Calculated properties

[r2SCAN+rVV10//rev-vdW-DF2] reaction ScCp2Cl* → ScCpCl* + (Cp)* on Al/Sc-terminated Al3Sc(111) precovered with 10.3 H per nm², 2.03 nm² of surface per periodic cell (remark: the same calculation in rev-vdW-DF2 missed its lab check on clean surfaces' barriers; DFT didn't follow the whole path; the clean surface's value is doubtful; it binds differently on the clean surface): transition-state energy relative to that on the clean surface, both referenced to the gas phase = 1.14 eV
[RPBE//rev-vdW-DF2] elementary step SiH3N(CH3)2* → SiH2N(CH3)2* + H* on TaSi2(10-12) (Si termination) with CH3 pre-adsorbed at 7.9 per nm², 1.53 nm² of surface per periodic cell (remark: the layer has a lower arrangement that the search missed; the surface itself rearranges; it binds differently on the clean surface): transition-state energy relative to that on the clean surface, both referenced to the gas phase = 2.73 eV
[rev-vdW-DF2] the reaction Ni(dmap)2* → Ni(dmap)* + dmap* on Al/Ni-terminated NiAl(110) precovered with 7.3 CH3 per nm², 1.64 nm² cell, dmap: 1-dimethylamino-2-propoxide (remark: this method missed its lab check on clean surfaces' barriers; the clean surface was searched harder than the layer; only an estimate, as no saddle converged; it binds differently on the clean surface; DFT didn't follow the whole path; the clean surface's value is doubtful): transition-state energy relative to that on the clean surface, both referenced to the gas phase = 2.51 eV
[r2SCAN+rVV10//rev-vdW-DF2] H2O(ads) → OH(ads) + H(ads) on NiSi2(111) (Si termination, Si precoverage 15.6 nm⁻²), 1.15 nm² of surface per periodic cell (remark: the same calculation in rev-vdW-DF2 missed its lab check on clean surfaces' barriers; the surface itself rearranges; it binds differently on the clean surface): transition-state energy relative to that on the clean surface, both referenced to the gas phase = 0.05 eV
[rev-vdW-DF2] the reaction WO2Cl2* → WO2Cl* + Cl* on Si-terminated tetragonal WSi2(112) precovered with 18.5 W per nm², 1.24 nm² cell (remark: this method missed its lab check on clean surfaces' barriers; the surface itself rearranges; the layer is metastable; the clean surface's value is doubtful): transition-state energy relative to that on the clean surface, both referenced to the gas phase = -5.23 eV
[RPBE//rev-vdW-DF2] dissociation step SiH3CH3(ad) → CH3(ad) + SiH3(ad) on Co/Si-terminated CoSi(100) precovered with 13.7 × 10¹⁴ Si atoms/cm², 1.17 nm² of surface per periodic cell (remark: the clean surface was searched harder than the layer; it binds differently on the clean surface; the clean surface's value is doubtful): transition-state energy relative to that on the clean surface, both referenced to the gas phase = 1.66 eV
[RPBE//rev-vdW-DF2] reaction Rh(Me-amd)(CO)2* + O* → Rh(CO)2* + CH3NC(CH3)(O)NCH3* on Rh(111) precovered with 10.2 O per nm², 1.57 nm² cell, Me-amd: N,N'-dimethylacetamidinate (remark: the barrier may be too high, as the path starts above the reactants' lowest state; DFT didn't follow the whole path; the clean surface's cell may differ in width; the clean surface's value is doubtful): transition-state energy relative to that on the clean surface, both referenced to the gas phase = 5.91 eV
[optB88-vdW//rev-vdW-DF2] Ir(CH2CHCH2)3* → Ir(CH2CHCH2)2(CH2CHCH)* + H* on Ir(111) precovered with 1.9 CH2CHCH2/nm², 1.61 nm² of surface per periodic cell (remark: the same calculation in rev-vdW-DF2 missed its lab check on clean surfaces' barriers; the clean surface was searched harder than the layer; it binds differently on the clean surface): transition-state energy relative to that on the clean surface, both referenced to the gas phase = 0.75 eV
[rev-vdW-DF2] the reaction H2O* → OH* + H* on Ru(0001) precovered with 1.9 (MeCp) per nm², 1.59 nm² cell (remark: this method missed its lab check on clean surfaces' barriers; the clean surface's cell may differ in width): transition-state energy relative to that on the clean surface, both referenced to the gas phase = -0.07 eV
[r2SCAN+rVV10//rev-vdW-DF2] splitting of surface-bound SiHI2 into adsorbed SiI2 and one hydrogen adatom on the silicon-terminated (110) face of Mo3Si precovered with 5.9 oxygen atoms per square nanometer, 1.35 nm² of surface per periodic cell (remark: the same calculation in rev-vdW-DF2 missed its lab check on clean surfaces' barriers): transition-state energy relative to that on the clean surface, both referenced to the gas phase = 0.59 eV
[r2SCAN+rVV10//rev-vdW-DF2] reaction SiHCl3* → SiCl3* + H* on Si-terminated MnP-type RhSi(011) (axes b < a < c) precovered with 3.8 PF3 per nm², 1.58 nm² of surface per periodic cell (remark: the same calculation in rev-vdW-DF2 missed its lab check on clean surfaces' barriers; it binds differently on the clean surface): transition-state energy relative to that on the clean surface, both referenced to the gas phase = 0.26 eV
[RPBE//rev-vdW-DF2] reaction MoCp(CO)2(NO)* → Mo(CO)2(NO)* + (Cp)* on Mo(321) precovered with 10.8 NH per nm², 1.67 nm² of surface per periodic cell (remark: the barrier may be far too high, as the path may not begin at the reactant's lowest pose; only an estimate, as no saddle converged; it binds differently on the clean surface; the clean surface's value is doubtful): transition-state energy relative to that on the clean surface, both referenced to the gas phase = 4.96 eV
[r2SCAN+rVV10//rev-vdW-DF2] reaction Si2H6* → SiH3SiH2* + H* on Si-terminated IrSi(011) (axes b < a < c) precovered with 2.5 CH2CHCH2 per nm², 1.57 nm² of surface per periodic cell (remark: the same calculation in rev-vdW-DF2 missed its lab check on clean surfaces' barriers; the saddle has no imaginary mode on a rigid slab; the saddle is mainly another motion than the bond's breaking; it binds differently on the clean surface): transition-state energy relative to that on the clean surface, both referenced to the gas phase = 0.25 eV
[RPBE//rev-vdW-DF2] the reaction MoH2Cp2* → MoH2(cyclo[CCHCHCHCH])(Cp)* + H* on Si-terminated tetragonal MoSi2(112) precovered with 4.8 I per nm², 1.65 nm² cell (remark: the surface itself rearranges; the layer rearranges into a higher form than its reference, and a lower one may exist): transition-state energy relative to that on the clean surface, both referenced to the gas phase = 1.57 eV
[rev-vdW-DF2] the reaction Ni(dmap)2* → Ni(CH3N(CH3)CHCH(CH3)O)(dmap)* + H* on Ni/Si-terminated NiSi(111) precovered with 2.6 H per nm², 1.54 nm² cell, dmap: 1-dimethylamino-2-propoxide (remark: this method missed its lab check on clean surfaces' barriers; the clean surface was searched harder than the layer; further bonds break past the saddle): transition-state energy relative to that on the clean surface, both referenced to the gas phase = 0.70 eV
[rev-vdW-DF2] decomposition of surface-bound SiCl4 to surface-bound SiCl3 and Cl on Si-terminated PtSi(011) (b < a < c) bearing an Pt precoverage of 17.7 per nm², 1.58 nm² of surface per periodic cell (remark: this method missed its lab check on clean surfaces' barriers; the saddle is mainly another motion than the bond's breaking; it binds differently on the clean surface): transition-state energy relative to that on the clean surface, both referenced to the gas phase = -0.55 eV
[r2SCAN+rVV10//rev-vdW-DF2] reaction Nb(CH3)3Cl2* → Nb(CH3)3Cl* + Cl* on Si-terminated NbSi2(10-12) precovered with 7.8 Cl per nm², 1.53 nm² of surface per periodic cell (remark: the same calculation in rev-vdW-DF2 missed its lab check on clean surfaces' barriers; the layer has a lower arrangement that the search missed; the surface itself rearranges; the layer rearranges into a higher form than its reference, and a lower one may exist; it binds differently on the clean surface): transition-state energy relative to that on the clean surface, both referenced to the gas phase = 4.66 eV
[optB88-vdW//rev-vdW-DF2] H transfer from adsorbed Si3H8 to the surface, leaving adsorbed SiH3SiHSiH3, on Si-terminated C54-TiSi2(111) already bearing 4.4 CH3CH(CH3)O per square nanometer, 1.36 nm² of surface per periodic cell (remark: the same calculation in rev-vdW-DF2 missed its lab check on clean surfaces' barriers; the layer has a lower arrangement that the search missed; the surface itself rearranges; counts from the reactant's rearranged layer; the top may be too high, as its layer is in a higher form than the reactant's; the search may have missed a lower arrangement of the layer; it binds differently on the clean surface; the clean surface's value is doubtful): transition-state energy relative to that on the clean surface, both referenced to the gas phase = 2.43 eV
[rev-vdW-DF2] reaction Cu(P(CH3)3)(acac)* → Cu(CH3C(O)CHC(CH2)O)(P(CH3)3)* + H* on Al-terminated θ-CuAl2(001) precovered with 21.9 Cu per nm², 1.83 nm² cell, acac: acetylacetonate (remark: this method missed its lab check on clean surfaces' barriers; the surface itself rearranges; counts from the reactant's rearranged layer; the top may be too high, as its layer is in a higher form than the reactant's; the layer is metastable; the clean surface was searched harder than the layer; it binds differently on the clean surface): transition-state energy relative to that on the clean surface, both referenced to the gas phase = 0.21 eV
[r2SCAN+rVV10//rev-vdW-DF2] reaction H2* + I* → HI* + H* on Al-terminated Al3Ta(110) precovered with 6.5 I per nm², 1.4 nm² of surface per periodic cell (remark: the same calculation in rev-vdW-DF2 missed its lab check on clean surfaces' barriers; the layer has a lower arrangement that the search missed; the layer rearranges into a higher form than its reference, and a lower one may exist; only an estimate, as no saddle converged): transition-state energy relative to that on the clean surface, both referenced to the gas phase = 0.95 eV
[RPBE//rev-vdW-DF2] the reaction SiH3Cl* → SiH3* + Cl* on Si-terminated CoSi2(111) precovered with 5.4 Co per nm², 1.12 nm² cell (remark: the barrier may be too low, as DFT didn't follow the whole path; it binds differently on the clean surface): transition-state energy relative to that on the clean surface, both referenced to the gas phase = -2.03 eV